Calculated properties

r2SCAN predicts that BaZnGa2Ge (space group Imm2) has a Ba 5p PDOS per atom integrated over occupied states of 5.9, a mean energy of the filled barium 5p states measured from the Fermi level of -13.76 eV, a Zn 3d PDOS per atom integrated over occupied states of 10, a mean energy of the filled zinc 3d states measured from the Fermi level of -7.53 eV, a Ga 4s PDOS per atom integrated over occupied states of 1.2 and a mean energy of the filled gallium 4s states measured from the Fermi level of -6.61 eV.

r2SCAN predicts that monoclinic La8CoZn2 (space group C2/m) has an antiferromagnetic ordering temperature of 54 K, a mean-field estimate of the ordering temperature of 104 K, a paramagnetic Curie temperature θ_p of -34 K, a bandwidth of the spin-wave dispersion of 80 meV, a fastest spin-wave speed of 39 km/s and a minimum spin-wave velocity of 9.4 km/s.

r²SCAN+SOC predicts that triclinic C13H7Cl3O2 (space group P-1) has a spin splitting of the valence band of 0.00 meV, an α (VB spin splitting) of 0.00 eV Å, a spin-splitting energy ΔE (CB) of 0.00 meV and a linear spin-splitting coefficient of the conduction band of 0.00 eV Å.

r²SCAN+rVV10 gives trigonal RaMg2As2 (space group P-3m1) an average Bader volume of Ra of 32.1 Å³, an average Bader volume of Mg of 7.3 Å³ and an average Bader volume of As of 46.2 Å³.

r2SCAN gives cubic ScMg2Pd (space group F-43m) a L* (CIELAB colour) of 74, a color coordinate a* of 1, a CIELAB b* of 3 and a C* (CIELAB color) of 3.

r²SCAN+rVV10 predicts that triclinic C2H6AuO2PS2 (space group P-1) has a calculated VBM–CBM gap of 2.7 eV.

r2SCAN predicts that the Mössbauer hyperfine parameters of 99Ru in orthorhombic CmRuCu (space group Imma) has a δ(Ru) relative to metallic Ru of 0.01 mm/s, a ruthenium nuclear quadrupole coupling e²Qq of -0.39 mm/s, an EFG tensor eigenvalue V_zz for Ru of -5.01 ×10²¹ V/m² and an EFG asymmetry parameter η at the Ru site of 0.11.

r²SCAN+rVV10 gives monoclinic NiMnSe4 (space group P2/m) a g(E_F) of 0.33 per eV per atom.